- Si(100)-(2×1), with one Cl on each dimer atom, one impact of a neutral 25 eV Cl atom, incident along the normal, on a line that passes 1.91 Å from Si 1.2 Å below the top and 0.14 Å from Si 2.5 Å below the top, slab at 0 K, depths below the host's highest atom, negative above it: r²SCAN molecular dynamics (remark: one trajectory, not a mean) distance of the incident particle from the nearest target atom 33.3 fs into the simulation 2.76 Å, distance of the incident particle from the nearest target atom 38.6 fs into the simulation 2.34 Å, distance of the incident particle from the nearest target atom 51.7 fs into the simulation 1.49 Å, distance of the incident particle from the nearest target atom 90.5 fs into the simulation 2.63 Å, distance of the incident particle from the nearest target atom 257.4 fs into the simulation 2.36 Å, distance of the incident particle from the nearest target atom 383.4 fs into the simulation 2.18 Å
- tungsten (110) after deposition of 14.2 O per nm² onto the bare surface, one impact of a neutral 15 eV Ar atom, incident along the normal, aimed at a point 0.1 Å from the middle of the widest gap between the top atoms, on a line that passes 1.47 Å from O 1.2 Å above the top and 1.59 Å from O 1.2 Å above the top, slab at 0 K, depths below the host's highest atom, negative above it: r²SCAN molecular dynamics (remark: one trajectory, not a mean) distance of the incident particle from the nearest target atom 1.3 fs into the simulation 3.33 Å, distance of the incident particle from the nearest target atom 8.9 fs into the simulation 2.77 Å, distance of the incident particle from the nearest target atom 16.6 fs into the simulation 2.27 Å, distance of the incident particle from the nearest target atom 26.3 fs into the simulation 1.96 Å, distance of the incident particle from the nearest target atom 45.3 fs into the simulation 2.05 Å, distance of the incident particle from the nearest target atom 47.5 fs into the simulation 2.03 Å
- clean TiN(100), one impact of a neutral 50 eV Ar atom, incident at 30° from the normal, on a line that passes 0.06 Å from N at the top and 1.98 Å from Ti 0.2 Å below the top, slab at 0 K, depths below the host's highest atom, negative above it: r²SCAN molecular dynamics (remark: one trajectory, not a mean) distance of the incident particle from the nearest target atom 0.8 fs into the simulation 4.26 Å, distance of the incident particle from the nearest target atom 5 fs into the simulation 3.69 Å, distance of the incident particle from the nearest target atom 9.2 fs into the simulation 3.16 Å, distance of the incident particle from the nearest target atom 13.4 fs into the simulation 2.67 Å, distance of the incident particle from the nearest target atom 17.6 fs into the simulation 2.04 Å, distance of the incident particle from the nearest target atom 22.1 fs into the simulation 1.52 Å
- aminated monoclinic HfO2 (001) carrying 3.8 μ-NH2 per nm² plus 3.8 μ-OH per nm², one impact of a neutral 25 eV Ar atom, normal impact, aimed 0.1 Å from the top Hf atom, perpendicular distances of the path 1.90 Å to H 1.2 Å above the top and 1.82 Å to N 0.4 Å above the top, slab temperature 0 K, depth zero at the host's highest atom, positive into the slab, negative above: r²SCAN molecular dynamics (remark: one trajectory, not a mean) distance of the incident particle from the nearest target atom 1.2 fs into the simulation 3.00 Å, distance of the incident particle from the nearest target atom 7.1 fs into the simulation 2.54 Å, distance of the incident particle from the nearest target atom 13 fs into the simulation 2.20 Å, distance of the incident particle from the nearest target atom 19 fs into the simulation 2.13 Å, distance of the incident particle from the nearest target atom 25.1 fs into the simulation 1.94 Å, distance of the incident particle from the nearest target atom 32 fs into the simulation 1.62 Å